- wurtzite GaN (P63mc), F on N's site next to Mn on Ga's site, charge +2, spin 2, about Cs symmetry: PBEsol on HSE06 geometries net spin on all the F atoms 0.07 electrons, net spin on all the Ga atoms 0.13 electrons, net spin on all the Mn atoms 3.60 electrons, net spin on all the N atoms 0.20 electrons
- m-ZrO2, pair made of Ga on the Zr site and F on the O site (Ga_Zr–F_O), charge state -1, total spin 1/2, O site with CN = 3 (avg. O–Zr 2.09 Å), point group ≈ C1: PBEsol on HSE06 geometries (remark: this charge is never the stable one) net spin on all the F atoms 0.04 electrons, net spin on all the Ga atoms 0.41 electrons, net spin on all the O atoms 0.36 electrons, net spin on all the Zr atoms 0.19 electrons
- m-HfO2, pair made of Nb on the Hf site and F on the O site (Nb_Hf–F_O), charge state -1, total spin 1/2, O site with CN = 3 (avg. O–Hf 2.08 Å), point group ≈ C1: DD-PBE0 on HSE06 geometries (remark: this charge is never the stable one) net spin on all the F atoms 0.02 electrons, net spin on all the Hf atoms -0.11 electrons, net spin on all the Nb atoms 0.95 electrons, net spin on all the O atoms 0.14 electrons